Simulation summary

| crystal | symmetry | method | Debye temperature ΘD from the average sound velocity [K] |
|---|---|---|---|
| Ag5Cu | Cm | PBEsol | 231.6 |
| orthorhombic Zn₂Mg₃ | Immm, #71 | LDA | 362.7 |